DFT results

Ni5P4 (P63mc) by DFT-r2SCAN -> electrons per atom (filled shells, Ni 3d) 8.8, band centre from the Fermi level (filled shells, Ni 3d) -2.65 eV, electrons per atom (filled shells, P 3p) 3.7, band centre from the Fermi level (filled shells, P 3p) -5.37 eV